[HSE06+BSE] CaFAt [P4/nmm]: n at 589 nm including e–h interaction = 2.290